Simulation summary

* tetragonal Rb₂PdBr₄Cl₂ (I4/mmm, no. 139), (101) slab, 17.6 Å film: r2SCAN electron affinity 5.58 eV
* monoclinic yttrium scandium gallium nitride Y₂Sc₃GaN₆ (C2/m, no. 12), (100) slab, 13.7 Å film: PBEsol electron affinity 2.76 eV
* orthorhombic Ga₂Al₃As₃Sb₂ (Imm2, no. 44), (010) slab, 8.3 Å film: HLE17 electron affinity 4.61 eV
* monoclinic calcium lanthanum tantalum oxide Ca₂LaTaO₆ (C2/m, no. 12), (010) slab, 8.8 Å film: r²SCAN+D3(BJ)-ATM (remark: doubtful: the cells may differ in a second way, such as a distortion that only some of them made, so their differences needn't come from the stated change) electron affinity 3.46 eV
* calcium platinum hydride CaPtH₄, slab model of the (001) surface, about 10 Å thick (on the ordered crystal's own axes): HSE06 electron affinity 4.31 eV
* CoC4N2H4Cl2, As substituting for C in a sheet, 1 in 8: HSE06 (remark: doubtful: the cell isn't fully relaxed) electron affinity 3.78 eV
* Li2BaCaP2 (P-3m1), (11-20) surface, 8.8 Å film: PBEsol electron affinity 2.10 eV
* monoclinic sodium bismuth niobium oxide NaBi₂NbO₆ (P2₁/c, no. 14), (010) slab, 12.1 Å film: HSE06 electron affinity 2.53 eV
* orthorhombic ordered Hg₀.₅Zn₀.₅Te (Pmn2₁, no. 31), (100) slab, 6.6 Å film: HSE06 electron affinity 3.63 eV
* beryllium zinc sulfide BeZnS₂, slab model of the (010) surface, about 12 Å thick ({10-10} on the underlying hexagonal axes): r2SCAN electron affinity 2.64 eV
* tetragonal B₂PAs (I4̄2d, no. 122), (110) slab, 11.5 Å film: PBEsol electron affinity 5.24 eV
* tetragonal cesium sodium telluride CsNaTe (P4/nmm, no. 129), (100) slab, 5.2 Å film: PBEsol electron affinity 1.22 eV